[ωB97M-V//ωB97X-D3(BJ)] the product complex of the gas-phase ligand exchange RhCl3 + Ga(CH3)3 → Rh(CH3)Cl2 + Ga(CH3)2Cl, singlet (remark: not checked against measurements; a ground state's spin is unsure): enthalpy minus the summed enthalpies of the isolated reactants, all at 298 K = -304.6 kJ/mol
[PW6B95-D3(BJ)//ωB97X-D3(BJ)] the reactant complex of the gas-phase protolysis MoBr4 + HCOOH → Mo(HCOO)Br3 + HBr, triplet (remark: not checked against measurements): enthalpy minus the summed enthalpies of the isolated reactants, all at 298 K = -53.9 kJ/mol
[PW6B95-D3(BJ)//ωB97X-D3(BJ)] initial complex formed between SiCl(OH)3 and H2O in the gas phase before protolytic cleavage to Si(OH)4 and HCl, singlet state (remark: not checked against measurements): enthalpy minus the summed enthalpies of the isolated reactants, all at 298 K = -26.1 kJ/mol
[r²SCAN-D4//ωB97X-D3(BJ)] pre-reaction complex of the gas-phase ligand exchange SiF2(CH3)2 + Al(CH3)3 → SiF(CH3)3 + Al(CH3)2F, singlet state (remark: not checked against measurements): enthalpy minus the summed enthalpies of the isolated reactants, all at 298 K = -42.0 kJ/mol
[ωB97M-V//ωB97X-D3(BJ)] reactant complex of the gas-phase ligand exchange Ti(N(CH3)2)2Cl2 + BH3 → TiH(N(CH3)2)2Cl + BH2Cl, singlet state (remark: not checked against measurements): enthalpy minus the summed enthalpies of the isolated reactants, all at 298 K = -32.5 kJ/mol
[PW6B95-D3(BJ)//ωB97X-D3(BJ)] pre-reaction complex of the gas-phase oxidative addition RhCl3 + Cl2 → RhCl5, singlet state (remark: not checked against measurements; a ground state's spin is unsure): enthalpy minus the summed enthalpies of the isolated reactants, all at 298 K = -39.3 kJ/mol
[PBE0-D3(BJ)//ωB97X-D3(BJ)] intermediate minimum on the potential energy surface for the gas-phase ligand exchange WOF4 + AlI3 → WOF3I + AlFI2, multiplicity 1, old and new bonds coexisting, off-pathway (remark: not checked against measurements): enthalpy minus the summed enthalpies of the isolated reactants, all at 298 K = -76.7 kJ/mol
[ωB97M-V//ωB97X-D3(BJ)] reactant complex of the gas-phase abstraction Cu(P(CH3)3)(acac) + OH → Cu(P(CH2)(CH3)2)(acac) + H2O, doublet; acac: acetylacetonate (remark: not checked against measurements): enthalpy minus the summed enthalpies of the isolated reactants, all at 298 K = -191.9 kJ/mol
[ωB97M-V//ωB97X-D3(BJ)] reactant complex of the gas-phase oxidative addition WCp2 + HF → WHCp2F, triplet state (remark: not checked against measurements; strong spin-orbit coupling is left out): enthalpy minus the summed enthalpies of the isolated reactants, all at 298 K = -31.9 kJ/mol
[r²SCAN-D4//ωB97X-D3(BJ)] reactant complex (RC) for RhCl(PF3)2 + HN(CH3)2 → Rh(N(CH3)2)(PF3)2 + HCl (protolysis, gas phase), singlet state (remark: not checked against measurements): enthalpy minus the summed enthalpies of the isolated reactants, all at 298 K = -166.8 kJ/mol
[r²SCAN-D4//ωB97X-D3(BJ)] reactant complex of the gas-phase abstraction Ir(MeCp)(chd) + Cl → Ir(cyclo[CH2CHCHCHCHCH])(MeCp) + HCl, doublet; chd: 1,3-cyclohexadiene (remark: not checked against measurements): enthalpy minus the summed enthalpies of the isolated reactants, all at 298 K = -174.8 kJ/mol
[r²SCAN-D4//ωB97X-D3(BJ)] the product complex of the gas-phase abstraction CoCl2 + SiCl3 → CoCl + SiCl4, triplet (remark: not checked against measurements): enthalpy minus the summed enthalpies of the isolated reactants, all at 298 K = -138.8 kJ/mol